Computed values

crystal  symmetry  method  remark  ΔE_mix vs. P4/mmm Sr2MgZn and P4/mmm Sr2MgCu [meV/atom]
orthorhombic Sr-Mg-Zn-Cu compound Sr6Mg3Zn2Cu  Cmmm  r2SCAN+D4  doubtful: it includes the strain energy of another functional's geometry  2.659